First-principles data

DFT (r2SCAN) predicts that GeZr3 (I-4, No. 82) has a resistivity times mean free path along worst axis of 35.1 ×10⁻¹⁶ Ω m². hybrid DFT (HSE06) gives BiCuMo2O8 (P1, No. 1) a theoretical least direct gap of 1.99 eV, a theoretical band gap with spin-orbit coupling of 1.66 eV and a theoretical least direct gap with spin-orbit coupling of 1.67 eV. DFT (r2SCAN) gives NbCoB (P-62m) a quadrupole coupling size (Co) of 20.1 MHz and a highest NQR line (Co) of 4.30 MHz. DFT (r2SCAN) predicts that CoSiY (I4/mmm, No. 139) has a nearest neighbours (Co–Si) of 2.39 Å and a nearest neighbours (Y–Co) of 2.83 Å. DFT (r2SCAN) gives AgCu3Pd3 (P63/m, No. 176) a formation energy of -0.04 eV per atom. r2SCAN+rVV10 predicts that CeAg2HgCl8 (P2/m) has an electron density of states mass of 35 m_e, an effective density of conduction states at 300 K of 5.3e+21 per cm³, a distance to the next conduction band of 0.12 eV, a hole mass of 2.8 m_e, a hole density of states mass of 5.6 m_e and an effective density of valence states at 300 K of 3.3e+20 per cm³. hybrid DFT (HSE06) gives CoO5Y2 (Pnma, No. 62) a theoretical least direct gap of 0.43 eV. DFT (r2SCAN) predicts that CsO12Te2V3 (P63, No. 173) has a mean Bader basin volume (Cs) of 33.6 Å³, a mean Bader basin volume (V) of 6.5 Å³, a mean Bader basin volume (Te) of 19.2 Å³ and a mean Bader basin volume (O) of 14.0 Å³. DFT (r2SCAN) gives AtKO8S2 (C2/m, No. 12) a mean Bader basin volume (K) of 19.8 Å³, a mean Bader basin volume (S) of 3.7 Å³, a mean Bader basin volume (At) of 28.2 Å³ and a mean Bader basin volume (O) of 17.0 Å³. hybrid DFT (HSE06) predicts that Ba4Cu6F19 (I23) has a theoretical gap of one spin of 6.56 eV. r2SCAN+rVV10 predicts that Br6IPa (C2/m, No. 12) has a distance to the next valence band of 0.02 eV. r2SCAN+rVV10 gives Br4GeLi2 (Fdd2, No. 43) an energy above hull of 26 meV/atom, a cohesive energy of 3.10 eV/atom and a density of 3.86 g/cm³. r2SCAN+rVV10 shifted to the HSE06 gap predicts that parapierrotite (S8Sb5Tl) has a refractive index at long wavelengths of 3.11, an electronic permittivity of 9.70, a refractive index at 589 nm of 3.73, a birefringence at long wavelengths of 0.390, a birefringence at 589 nm of 0.685 and an onset of direct absorption at 1 per μm of 2.20 eV. r2SCAN shifted to the HSE06 gap gives CsO6TaW (Imma, No. 74) a refractive index at 589 nm (along a) of 2.20, a refractive index at 589 nm (along b) of 2.22 and a refractive index at 589 nm (along c) of 2.21. r2SCAN+rVV10 gives Br6CuRb2Sc (Fm-3m, No. 225) a mean electron effective mass of 4.90 electron masses. r2SCAN shifted to the HSE06 gap predicts that Ag2CuO4P (P1, No. 1) has a theoretical onset above band gap of 0.59 eV, an onset of direct absorption at 10 per μm of 2.84 eV, a direct absorption at 589 nm of 0.00 per μm and an efficiency of an ideal solar cell 0.5 μm thick by direct absorption of 12.2 %. r2SCAN+rVV10 gives K2AcUS4 (P2/m) a net magnetic moment of 0.38 μB per atom. r2SCAN shifted to the HSE06 gap predicts that LaNa9S12Si4 (C2, No. 5) has a refractive index at 589 nm (perpendicular to the bc plane) of 2.08, a refractive index at 589 nm (along c) of 2.18 and a refractive index at 589 nm (along b) of 2.18. r2SCAN+rVV10 predicts that CrTe2Y6 (P-62m, No. 189) has an electrons per atom (filled shells, Te 5p) of 4.4 and a band centre from the Fermi level (filled shells, Te 5p) of -4.43 eV. DFT (r2SCAN) gives Al2GeHf (I4/mmm, No. 139) a states at the Fermi level of 0.36 per eV per atom. DFT (r2SCAN) gives CoFe3 (P4/mmm, No. 123) a theoretical band gap of 0.00 eV. DFT (r2SCAN) predicts that BiCaO5V (P-1, No. 2) has a hole mass (at 19° from b) of 1.4 m_e, a hole mass (at 5° from [1−11]) of 3.1 m_e and a hole mass (at 18° from [10−1]) of 20 m_e. hybrid DFT (HSE06) gives Al2BiInSe6 (C2/c, No. 15) a theoretical least direct gap of 2.06 eV, a theoretical band gap with spin-orbit coupling of 1.52 eV and a theoretical least direct gap with spin-orbit coupling of 1.79 eV. r2SCAN+U gives BaCo2GdO5 (P4/mmm, No. 123) an interband ε2 (0.5 eV) of 2.3, an interband ε2 (0.75 eV) of 2.0, an interband ε2 (1 eV) of 0.81, an interband ε2 (1.25 eV) of 0.72, an interband ε2 (1.5 eV) of 0.84 and an interband ε2 (2 eV) of 0.97.